DFT results

formula; system; theory; remark; result
atomic Cl adsorbed on Si0.5Ge0.5(100)-(2×1), with one Cl on each dimer atom; coverage of 0.82 nm⁻²; ωB97M-V//r2SCAN+rVV10; "not checked against measurements; distant slab atoms move, so it may depend on the cell's size; one random arrangement of the alloy; a bond of the surface opens"; "adsorption energy (negative if bound) -1.85 eV; adsorption energy (against half a free Cl2 molecule) -0.60 eV"
Ti(OiPr)4 adsorbed on fluorinated wurtzite ZnO(10-10), with 11.9 F per nm²; non-dissociative adsorption, θ = 0.50 nm⁻²; RPBE-D3//r2SCAN+rVV10; "not checked against measurements; the surface is metastable, as it has a lower form; a bond of the surface opens"; adsorption energy (negative if bound) -1.79 eV